BH2* on Cl-precovered Rh(111), 7.0 Cl nm⁻², 1.01 nm² cell
functional: rev-vdW-DF2
d(B_ads–Rh_surf), shortest: 2.08 Å
d(H_ads–Rh_surf), shortest: 1.63 Å
largest B-H bond length inside the adsorbate: 1.47 Å